When Ba2CdWO6 in No. 87 is calculated with RS-DDH, the calculated lowest direct band-gap energy E_dir is 5.130 eV.